{"compound": "a-In2O3", "system": "In atom (bonded to 6 O at 2.04 to 2.34 Å), defect-free quenched configuration #3", "method": "HSE06 on r2SCAN geometries", "remark": "such values missed their lab check, which had only other elements; a learned potential made the glass", "indium-115 quadrupolar coupling C_Q [MHz]": -250}
{"compound": "a-InGaZnO4 at a low density of 5.24 g/cm³", "system": "In atom (neighbours O at 2.10, 2.12, 2.13, 2.13 and 2.20 Å; nearest metal Ga at 2.91 Å; 2.89 Å from the defect) at interstitial H (charge +1; as a hydroxyl; nearest metals In at 2.6 Å, In at 2.6 Å, In at 2.9 Å, Ga at 3.1 Å and In at 3.1 Å)", "method": "HSE06 on r2SCAN geometries", "remark": "such values missed their lab check, which had only other elements; a learned potential made the glass", "indium-115 quadrupolar coupling C_Q [MHz]": 265, "η (EFG)": 0.85}
{"compound": "amorphous indium-gallium oxide (3:1 In:Ga)", "system": "In atom (bonded to 6 O at 2.10 to 2.40 Å), defect-free quenched configuration #4", "method": "r²SCAN", "remark": "such values missed their lab check, which had only other elements; a learned potential made the glass; the sign means little, as η is near 1", "indium-115 quadrupolar coupling C_Q [MHz]": 218, "η (EFG)": 0.90}
{"compound": "amorphous indium-zinc oxide (1:3 In:Zn)", "system": "In atom (bonded to 6 O; 2.59 Å from the defect) at an O vacancy (charge +2; the missing O was bonded to 3 In and 1 Zn; nearest metals In at 2.0 Å, In at 2.2 Å, In at 2.6 Å, Zn at 2.8 Å and Zn at 2.9 Å)", "method": "HSE06 on r2SCAN geometries", "remark": "such values missed their lab check, which had only other elements; a learned potential made the glass; includes a lasting rearrangement of the glass; the sign means little, as η is near 1", "indium-115 quadrupolar coupling C_Q [MHz]": 140}